{"formula": "Ni(PF3)4 adsorbed on Ni/Si-terminated NiSi(111) precovered with 7.8 Ni per nm²", "case": "1.54 nm² cell", "xc": "RPBE//rev-vdW-DF2", "remark": "the same calculation in rev-vdW-DF2 missed its lab check on clean surfaces; an adsorbed state may be short-lived", "binding energy to the surface (negative if bound) [eV]": 0.87}
{"formula": "cobalt disilicide", "sg": "Fm-3m", "case": "(111) cleavage with Sn replacing Si atoms at the fracture plane, fluorite (C1) structure, 2.05 Sn atoms/nm², i.e. 1 per 4 primitive cells of the cleavage plane, no net charge in the cell, fracture between atomic planes separated by 1.53 Å, both surfaces terminated by Si", "xc": "r2SCAN", "remark": "not checked against measurements", "change in relaxed cleavage energy per tin atom (energy of segregation from the crystal to the cleaved surface, negative means embrittlement) [eV]": -1.84, "change in relaxed work of separation ΔW_sep/W_sep,0 relative to the pure crystal [%]": -18.0, "Griffith work of fracture after relaxation (both fracture surfaces together) [J/m²]": 2.75}
{"formula": "aqueous conversion of [Zr(C2H5O2)(OH)(H2O)5]²⁺ (distorted capped octahedral, singlet, ligand bound by 1 alcohol O, protonated at alcohol O) to [Zr(C2H6O2)(OH)2(H2O)4]²⁺ (pentagonal bipyramidal, singlet, ligand bound by 1 alcohol OH, protonated at alcohol O and coordinated alcohol O)", "case": "balanced by liquid water; ligand, in any protonation state: ethylene glycol", "xc": "LC-ωPBE-D3(BJ)/SMD//B3LYP-D4 with no outer waters", "remark": "not checked against measurements", "standard Gibbs energy change at 25 °C [kJ/mol]": 10.7}
{"formula": "amorphous In-Ga-Zn-O (In:Ga:Zn = 3:2:1)", "case": "O atom (bonded to 2 In, 1 Ga and 1 Zn; 3.54 Å from the defect) at an O vacancy holding two H (charge +2; as one H on metal and a hydroxyl; the missing O was bonded to 2 In and 2 Ga; nearest metals Ga at 1.7 Å, In at 2.3 Å, In at 2.4 Å, Ga at 2.6 Å and In at 3.5 Å)", "xc": "r2SCAN", "remark": "such values missed their lab check; a learned potential made the glass", "NQCC C_Q for ¹⁷O [MHz]": 2.98, "EFG tensor asymmetry": 0.62}
{"formula": "surface reaction SiClI3(ads) → SiI3(ads) + Cl(ads) on C49-TiSi2(021) with Si termination (lattice parameters a < c < b)", "xc": "harmonic transition-state theory on RPBE//rev-vdW-DF2", "remark": "the surface itself rearranges; an adsorbate has partly split; the path may rise further; only an estimate, as no saddle converged; further bonds break past the saddle", "log10 of the reverse reaction rate per site in s⁻¹ at unit coverages and 300 °C": 2.7}
{"formula": "an extra Ni atom in hydrogenated amorphous silicon, with 10% H", "case": "charge 0, mean over cells", "xc": "r2SCAN", "remark": "a learned potential made the glass", "N↑ − N↓ in the initial state of migration [Bohr magnetons]": 0.0, "distance from Ni to its nearest atom at the start of migration [Å]": 2.01, "strain energy of the glass in the initial state of migration [eV]": 0.20}
{"formula": "cubic yttrium sesquioxide", "case": "defect pair of oxygen-site fluorine and yttrium-site hafnium, charge -1, spin 1/2, on the Y site with 6 O at a mean 2.28 Å, about C1 symmetry, nucleus: Y with 6 O at 2.24 to 2.38 Å, 3.71 Å from the atom with the most spin", "xc": "DD-PBE0 on HSE06 geometries", "integrated spin magnetization in the atom's Voronoi volume [electrons]": 0.133}
{"formula": "Rh", "sg": "Fm-3m", "case": "Cu-O pair (Cu on Rh's site and interstitial O), 108-site supercell, 3.17 Å apart, sharing 2 host neighbours, O beside 4 Rh", "xc": "RPBE on rescaled r2SCAN geometries", "remark": "not checked against measurements", "binding energy (positive for attraction) [eV]": 0.048}